{"formula": "a free-standing (0001) film of 7 cation layers cut from wurtzite (P63mc) ZnO", "case": "2×2 cell, with 2 × (OH⁻ added on the positive face and H⁺ added on the negative face), doped with 1 Ga for Zn and 1 N for O per 36 Å² cell, dopants in the outermost cation layer at the polarization's negative face", "xc": "r2SCAN+rVV10", "remark": "not checked against measurements; sensitive to the arrangement of H; the k-mesh can miss a band edge", "ionisation energy (polarization's positive face) [eV]": 4.26, "ionisation energy (polarization's negative face) [eV]": 4.67, "electron affinity (polarization's positive face) [eV]": 2.98, "electron affinity (polarization's negative face) [eV]": 3.39, "calculated band gap (counting any surface states) [eV]": 1.28}
{"formula": "unsupported 6-cation-layer (111) slab cleaved from ferroelectric o-ZrO2 (Pca21)", "case": "Si-doped in the outermost cation plane of the negative polar face, 1 Zr replaced per 1×2 cell of 92 Å², 2 H⁺ per cell added to that face and 2 OH⁻ to the positive face, polar axis c", "xc": "r2SCAN+rVV10", "remark": "not checked against measurements; sensitive to the arrangement of H; the k-mesh can miss a band edge", "ionisation energy (polarization's positive face) [eV]": 6.38, "ionisation energy (polarization's negative face) [eV]": 6.41, "electron affinity (polarization's positive face) [eV]": 2.30, "electron affinity (polarization's negative face) [eV]": 2.32, "calculated band gap (counting any surface states) [eV]": 4.08}